compound & space group & method & remark & formation energy [eV per atom] \\
\hline
BiIn2LaO6 & Imm2 & SevenNet-0+D3(BJ) (machine-learned potential) & - & -2.03 \\
Ca2CuN2 & I4/mmm & HSE06 & doubtful: it includes the strain energy of another functional's geometry & -0.42 \\
CdF6Ru & R-3 & r²SCAN & - & -2.16 \\
AlCo3CuW & I4/mmm & PBEsol & - & -0.12 \\